Computed values

When Ca3CoScO6 (calcium cobalt scandium oxide) in #167 (300 K) is calculated with r²SCAN+U, the κ_lat (a axis) is 6.6 W/(m·K), the κph ∥ b is 6.6 W/(m·K) and the phonon thermal conductivity parallel to c is 14 W/(m·K).
We ran r²SCAN+rVV10 on Ca3Sn2S7 in P63 (at 600 K) and found that its lattice thermal conductivity (kL) is 1.5 W/(m·K), its κ_lat without phonon-isotope scattering is 1.5 W/(m·K), its κ_lat (grain size 100 nm) is 1.2 W/(m·K), its lattice thermal diffusivity is 0.96 mm²/s, its isochoric volumetric heat capacity is 1.57 MJ/(m³ K) and its anharmonic phonon linewidth as a percentage of phonon frequency (weighted by heat capacity) is 4.8.
When BaAs2O6 in #15 (600 K) is calculated with DFT (r2SCAN), the κ_lat (a axis) is 2.0 W/(m·K), the κph ∥ b is 1.8 W/(m·K) and the phonon thermal conductivity parallel to c is 3.1 W/(m·K).
When SrCaIn4O8 (strontium calcium indium oxide) in #160 (600 K) is calculated with DFT (r2SCAN), the lattice thermal conductivity (kL) is 2.9 W/(m·K), the κ_lat without phonon-isotope scattering is 2.9 W/(m·K), the κ_lat (grain size 100 nm) is 2.2 W/(m·K), the lattice thermal diffusivity is 1.1 mm²/s, the isochoric volumetric heat capacity is 2.67 MJ/(m³ K) and the anharmonic phonon linewidth as a percentage of phonon frequency (weighted by heat capacity) is 4.5.
When matlockite-type LaOCl (600 K) is calculated with DFT (r2SCAN), the lattice thermal conductivity (kL) is 2.6 W/(m·K), the κ_lat without phonon-isotope scattering is 2.6 W/(m·K), the κ_lat (grain size 100 nm) is 2.3 W/(m·K), the lattice thermal diffusivity is 1.3 mm²/s, the isochoric volumetric heat capacity is 2.04 MJ/(m³ K) and the anharmonic phonon linewidth as a percentage of phonon frequency (weighted by heat capacity) is 4.4.
When melilite-type La2Be2GeO7 (300 K) is calculated with DFT (r2SCAN), the lattice thermal conductivity (kL) is 6.9 W/(m·K), the κ_lat without phonon-isotope scattering is 6.9 W/(m·K), the κ_lat (grain size 100 nm) is 3.8 W/(m·K), the lattice thermal diffusivity is 2.8 mm²/s, the isochoric volumetric heat capacity is 2.41 MJ/(m³ K) and the anharmonic phonon linewidth as a percentage of phonon frequency (weighted by heat capacity) is 2.0.
We ran DFT (r2SCAN) on AgSnO(PO4) in C2/c (at 600 K) and found that its κ_lat (a axis) is 1.2 W/(m·K), its κph ∥ b is 1.5 W/(m·K) and its phonon thermal conductivity parallel to c is 1.3 W/(m·K).
When CuBS2 in #4 (300 K) is calculated with DFT (r2SCAN), the lattice thermal conductivity (kL) is 2.1 W/(m·K), the κ_lat without phonon-isotope scattering is 2.1 W/(m·K), the κ_lat (grain size 100 nm) is 1.5 W/(m·K), the lattice thermal diffusivity is 1.0 mm²/s, the isochoric volumetric heat capacity is 2.08 MJ/(m³ K) and the anharmonic phonon linewidth as a percentage of phonon frequency (weighted by heat capacity) is 3.2.
When SrSb (strontium antimonide) in #189 (300 K) is calculated with r²SCAN+rVV10, the lattice thermal conductivity (kL) is 2.8 W/(m·K), the κ_lat without phonon-isotope scattering is 2.8 W/(m·K), the κ_lat (grain size 100 nm) is 1.9 W/(m·K), the lattice thermal diffusivity is 2.5 mm²/s, the isochoric volumetric heat capacity is 1.09 MJ/(m³ K) and the anharmonic phonon linewidth as a percentage of phonon frequency (weighted by heat capacity) is 1.4.
When FeTeS in #31 (600 K) is calculated with DFT (r2SCAN), the κ_lat (a axis) is 8.5 W/(m·K), the κph ∥ b is 5.9 W/(m·K) and the phonon thermal conductivity parallel to c is 6.6 W/(m·K).
We ran r²SCAN+rVV10 on black phosphorus (P) (600 K) and found that its lattice thermal conductivity (kL) is 19 W/(m·K), its κ_lat without phonon-isotope scattering is 19 W/(m·K), its κ_lat (grain size 100 nm) is 13 W/(m·K), its lattice thermal diffusivity is 9.7 mm²/s, its isochoric volumetric heat capacity is 2.00 MJ/(m³ K) and its anharmonic phonon linewidth as a percentage of phonon frequency (weighted by heat capacity) is 0.96.
We ran DFT (r2SCAN) on GdBiO3 (gadolinium bismuth oxide) in #148 (300 K) and found that its lattice thermal conductivity (kL) is 3.2 W/(m·K), its κ_lat without phonon-isotope scattering is 3.2 W/(m·K), its κ_lat (grain size 100 nm) is 2.4 W/(m·K), its lattice thermal diffusivity is 1.4 mm²/s, its isochoric volumetric heat capacity is 2.24 MJ/(m³ K) and its anharmonic phonon linewidth as a percentage of phonon frequency (weighted by heat capacity) is 4.5.
We ran DFT (r2SCAN) on Y3TaO7 (yttrium tantalum oxide) in #2 (300 K) and found that its lattice thermal conductivity (kL) is 2.9 W/(m·K), its κ_lat without phonon-isotope scattering is 2.9 W/(m·K), its κ_lat (grain size 100 nm) is 2.2 W/(m·K), its lattice thermal diffusivity is 1.2 mm²/s, its isochoric volumetric heat capacity is 2.46 MJ/(m³ K) and its anharmonic phonon linewidth as a percentage of phonon frequency (weighted by heat capacity) is 3.9.
When Sr3CoRhO6 in C2/c (at 300 K) is calculated with r²SCAN+U, the lattice thermal conductivity (kL) is 2.1 W/(m·K), the κ_lat without phonon-isotope scattering is 2.1 W/(m·K), the κ_lat (grain size 100 nm) is 1.8 W/(m·K), the lattice thermal diffusivity is 0.80 mm²/s, the isochoric volumetric heat capacity is 2.58 MJ/(m³ K) and the anharmonic phonon linewidth as a percentage of phonon frequency (weighted by heat capacity) is 4.6.
When MgSnN2 (magnesium tin nitride) in #122 (300 K) is calculated with DFT (r2SCAN), the lattice thermal conductivity (kL) is 51 W/(m·K), the κ_lat without phonon-isotope scattering is 57 W/(m·K), the κ_lat (grain size 100 nm) is 16 W/(m·K), the lattice thermal diffusivity is 23 mm²/s, the isochoric volumetric heat capacity is 2.17 MJ/(m³ K) and the anharmonic phonon linewidth as a percentage of phonon frequency (weighted by heat capacity) is 0.34.
We ran DFT (r2SCAN) on tetragonal ErPO4 (600 K) and found that its κ_lat (a axis) is 7.0 W/(m·K), its κph ∥ b is 7.0 W/(m·K) and its phonon thermal conductivity parallel to c is 9.2 W/(m·K).
When ordered Mg0.5Zn0.5Se in #122 (300 K) is calculated with r²SCAN+rVV10, the lattice thermal conductivity (kL) is 13 W/(m·K), the κ_lat without phonon-isotope scattering is 14 W/(m·K), the κ_lat (grain size 100 nm) is 5.6 W/(m·K), the lattice thermal diffusivity is 8.2 mm²/s, the isochoric volumetric heat capacity is 1.60 MJ/(m³ K) and the anharmonic phonon linewidth as a percentage of phonon frequency (weighted by heat capacity) is 0.85.
We ran r²SCAN+U on cubic perovskite TlCoF3 (300 K) and found that its lattice thermal conductivity (kL) is 2.9 W/(m·K), its κ_lat without phonon-isotope scattering is 2.9 W/(m·K), its κ_lat (grain size 100 nm) is 2.5 W/(m·K), its lattice thermal diffusivity is 1.1 mm²/s, its isochoric volumetric heat capacity is 2.68 MJ/(m³ K) and its anharmonic phonon linewidth as a percentage of phonon frequency (weighted by heat capacity) is 4.2.
We ran DFT (r2SCAN) on Mg6CdZnO8 (magnesium cadmium zinc oxide) in #123 (600 K) and found that its lattice thermal conductivity (kL) is 5.5 W/(m·K), its κ_lat without phonon-isotope scattering is 5.6 W/(m·K), its κ_lat (grain size 100 nm) is 3.8 W/(m·K), its lattice thermal diffusivity is 1.4 mm²/s, its isochoric volumetric heat capacity is 3.89 MJ/(m³ K) and its anharmonic phonon linewidth as a percentage of phonon frequency (weighted by heat capacity) is 5.7.
When MgGa2Te4 (magnesium gallium telluride) in #111 (300 K) is calculated with r²SCAN+rVV10, the κ_lat (a axis) is 6.8 W/(m·K), the κph ∥ b is 6.8 W/(m·K) and the phonon thermal conductivity parallel to c is 3.4 W/(m·K).
When NdSBr in #14 (600 K) is calculated with r²SCAN+rVV10, the κ_lat (a axis) is 0.81 W/(m·K), the κph ∥ b is 1.3 W/(m·K) and the phonon thermal conductivity parallel to c is 1.2 W/(m·K).
When β-Ta in #113 (600 K) is calculated with DFT (r2SCAN) (remark: metallic, and in good metals electrons carry most of the heat; by r2SCAN, their part is 3.7 W/(m K) at 300 K; the lattice part leaves out scattering by electrons, so may be too high), the κ_lat (a axis) is 3.3 W/(m·K), the κph ∥ b is 3.3 W/(m·K) and the phonon thermal conductivity parallel to c is 5.9 W/(m·K).
When MgInRhO4 (magnesium indium rhodium oxide) in #91 (600 K) is calculated with DFT (r2SCAN), the lattice thermal conductivity (kL) is 10 W/(m·K), the κ_lat without phonon-isotope scattering is 11 W/(m·K), the κ_lat (grain size 100 nm) is 5.8 W/(m·K), the lattice thermal diffusivity is 3.2 mm²/s, the isochoric volumetric heat capacity is 3.28 MJ/(m³ K) and the anharmonic phonon linewidth as a percentage of phonon frequency (weighted by heat capacity) is 1.7.
When BiI2Br in C2/m (at 300 K) is calculated with r²SCAN+rVV10, the κ_lat (a axis) is 0.60 W/(m·K), the κph ∥ b is 0.53 W/(m·K) and the phonon thermal conductivity parallel to c is 0.36 W/(m·K).